First-principles data

With r2SCAN, of the electrons alone, at long wavelengths, we obtain for ordered MgSe0.5S0.5 [P-4m2] an optical birefringence of 0.001 and an optical refractive index of 2.003.
Calculations on the zirconium tin selenide ZrSnSe4 [Imm2] (temperature: 600, bands: hse06, carriers: holes, doping: 19) with strained cells' stresses (r2SCAN+rVV10) yield a longitudinal modulus CL as entered in AMSET of 49 GPa.
When Nb3B2 (P4/mbm) is measured, the resistivity is 45 μΩ cm (300 K). Calculations on the niobium boride Nb3B2 [P4/mbm] with phonons alone in r2SCAN, at 300 K yield a r2SCAN electron mean free path at 300 K, including any spin-orbit correction of 17.5 nm and an electron-phonon resistivity ρe-ph at T = 300 K of 8.96 μΩ·cm.
Calculations on the Sc-Hf compound ScHf [P-6m2] with the bands' velocities (r2SCAN, with PBEsol's spin-orbit correction) yield a plasma energy ħω_p calculated with r2SCAN, including any SOC shift of 3.62 eV.